DFT (PBEsol) run on GeSi5 (#21), +3% biaxial strain in the (001) plane, other dimensions held (remark: doubtful: the gap is so narrow that the bands may be inverted) finished: electron effective mass m* = 0.27 m_0
PET-OMAD-S (machine-learned potential) run on Ti5Ru3 (#123) finished: polycrystalline shear modulus in the Voigt-Reuss-Hill approximation = 86.08 GPa, polycrystalline Young's modulus (Hill) = 220.3 GPa, elastic constant C11 = 334.0 GPa, elastic constant C12 = 83.74 GPa, elastic constant C13 = 98.15 GPa, elastic constant C33 = 276.9 GPa
optB86b-vdW run on Ta2Mn3Al (#123), -2.4% biaxial strain in the (110) plane finished: average volume per atom = 13.2 Å^3/atom
mBEEF run on CrHgO2 (R-3m), spins up-down-up-down finished: magnetic moment = 0.00 Bohr magnetons per atom